Relaxed structures from a DFT study of Ti substituting for Al at the coincidence interface of Al-terminated θ-CuAl2(001) with O-terminated α-quartz SiO2(0001)

They can include metastable forms and reference structures, such as a clean host or a free molecule. Learned potentials proposed many of the starting structures, and made any amorphous part.

A slab (Al59Cu30O60Si25Ti, net moment 1.7 μB), relaxed in r2SCAN with the first 33 atoms held:
175
Lattice="6.0007 6.0007 0 -12.0015 6.0007 0 0 0 34.44" pbc="T T F"
Si 0.973 8.276 14.96
Si -8.948 5.575 15.169
Si -3.844 6.82 15.224
Si -0.735 3.488 15.343
Si -7.188 10.127 15.366
O -0.461 8.734 15.455
O -10.153 6.341 15.935
O -2.442 6.659 16.078
O 3.544 3.689 16.25
O -8.274 4.513 16.232
O -5.091 6.608 16.162
O 2.003 7.923 16.155
O 0.512 3.317 16.334
O -2.027 3.926 16.295
Al -1.923 8.589 16.326
O -5.868 10.186 16.315
Al -11.251 5.637 17.222
Cu -9.641 8.009 17.177
Al -3.192 2.905 17.411
Al -2.028 5.475 17.397
Cu 2.129 6.307 17.576
Al 0.736 4.32 17.81
Al -5.433 6.169 17.845
Al 3.356 4.197 17.956
Al -7.807 4.883 18.028
Cu -5.854 8.768 18.124
Cu 0.384 1.928 18.578
Cu -5.693 3.621 18.627
Al 4.371 6.695 18.581
Al -0.073 6.829 18.58
Al -7.758 7.617 18.769
Cu -3.624 4.786 19.001
Al -4.044 9.908 18.999
O -8.611 7.806 6.537
O -3.499 9.713 6.499
O -0.251 0.678 6.574
O -3.268 3.976 6.567
O 1.546 5.709 6.672
O -10.897 6.51 7.411
O -6.266 7.834 7.605
O -2.168 4.13 7.74
O 2.671 5.838 7.82
Si -4.073 9.255 7.903
Si -7.908 7.772 7.985
Si -3.747 4.034 8.112
O -5.751 9.105 8.077
Si -0.335 0.579 8.185
Si 1.142 5.427 8.213
O -3.458 7.807 8.331
O -4.452 5.332 8.738
O -4.338 2.751 8.845
O 0.857 3.97 8.789
O -8.237 6.424 8.812
O 5.202 5.308 8.996
O -8.239 9.003 8.992
O -0.681 1.851 9.093
O 0.29 6.52 9.051
O -3.818 10.297 9.143
Si -3.895 6.706 9.4
Si -0.028 3.116 9.834
Si -7.514 10.154 9.839
Si -8.951 5.44 9.856
Si 0.897 7.783 9.876
O -2.596 6.332 10.293
O -1.211 4.041 10.4
O -5.058 7.265 10.376
O -0.262 8.589 10.648
O -7.793 4.751 10.749
O 3.323 4.898 10.691
O -9.931 6.254 10.874
O 1.947 7.184 10.944
O -6.461 9.518 10.898
O 0.882 2.594 11.07
Si -1.936 5.209 11.224
Si -5.687 8.236 11.477
Si -6.906 3.726 11.587
Si 2.693 5.965 11.698
Si -10.465 7.375 11.901
O -3.101 4.442 12.048
O -0.88 5.972 12.179
O -5.735 4.554 12.344
O -6.722 7.331 12.341
O -4.51 8.784 12.451
O 1.609 5.116 12.576
O 3.807 6.694 12.605
O -1.876 9.016 12.702
O -9.251 7.948 12.828
O 0.416 0.742 12.903
Si -4.31 4.619 13.085
Si 0.269 5.689 13.272
Si -3.316 9.239 13.383
Si -7.78 7.762 13.475
Si -1.004 0.797 13.672
O -4.025 6.044 13.836
O -9.486 4.76 13.883
O 0.761 7.034 13.977
O -7.144 9.104 14.12
O -4.252 3.468 14.193
O -0.402 4.702 14.352
O -1.113 2.176 14.514
O -7.862 6.651 14.663
O 4.766 5.63 14.763
O -3.392 8.397 14.838
Cu -1.882 8.481 18.869
Cu -9.748 6.354 19.206
Cu -1.03 4.251 19.509
Cu -4.067 7.392 19.523
Cu 2.043 7.694 19.582
Cu -7.023 10.357 19.691
Al -2.086 6.318 20.616
Al 0.96 5.424 20.745
Al -5.981 8.357 20.833
Al -0.164 2.27 20.901
Al -5.107 5.43 20.886
Al -0.106 8.406 20.884
Al -3.111 3.511 21.029
Al 2.898 3.491 20.962
Al 3.909 6.295 21.064
Al -7.92 6.401 21.099
Al -2.867 9.248 21.119
Al -4.888 11.156 21.16
Cu -10.051 7.368 21.922
Cu -1.005 4.375 21.989
Cu 1.927 7.393 22.024
Cu -6.974 4.397 22.119
Cu -4.008 7.328 22.089
Cu -7.001 10.321 22.123
Al -1.995 2.316 23.234
Al 1.037 3.364 23.194
Al -3.021 5.331 23.222
Al -0.058 6.381 23.186
Al -0.093 0.405 23.266
Al -4.985 3.441 23.289
Al -9.064 5.28 23.329
Al 2.891 5.278 23.312
Al -7.983 8.293 23.305
Al -4.981 9.348 23.348
Al -6.051 6.428 23.379
Al -1.932 8.26 23.369
Cu -0.986 4.329 24.388
Cu -10.067 7.307 24.442
Cu 1.963 7.366 24.419
Cu -7.047 4.319 24.545
Cu -3.965 7.291 24.526
Cu -7.063 10.37 24.523
Al -0.099 2.266 25.578
Al -3.077 3.426 25.57
Al 1.049 5.282 25.573
Al -1.923 6.333 25.618
Al 3.975 6.405 25.639
Al -0.071 8.255 25.636
Al 2.95 3.33 25.665
Al -5.007 5.326 25.716
Al -7.981 6.42 25.66
Al -3.088 9.328 25.735
Al -5.034 11.271 25.681
Ti -5.963 8.378 25.814
Cu -0.994 4.299 26.822
Cu -10.118 7.293 26.928
Cu 1.958 7.349 26.857
Cu -7.058 4.241 26.999
Cu -3.98 7.292 27.096
Cu -7.073 10.378 27.065
Al 1.043 3.397 27.845
Al -0.285 0.561 27.894
Al -2.123 2.43 27.945
Al -4.909 3.424 27.858
Al -2.99 5.209 27.919
Al 2.849 5.315 27.915
Al -6.215 6.384 27.893
Al -1.738 7.999 27.897
Al -8.037 8.211 27.901
Al 0.127 6.152 28.008
Al -4.784 9.619 27.952
Al -8.932 5.454 28.08
